Simulation summary

amorphous InGaZnO4 (cooled at 3 K/ps), O atom (bonded to 1 Ga and 3 Zn; 3.93 Å from the defect) at interstitial H (charge +1; as a hydroxyl; nearest metals Zn at 2.4 Å, In at 2.6 Å, In at 2.7 Å, Zn at 2.9 Å and Zn at 3.0 Å)
functional: r²SCAN
remark: such values missed their lab check; a learned potential made the glass
electric quadrupole coupling constant C_Q of the O-17 nucleus: 1.83 MHz
η (EFG): 0.65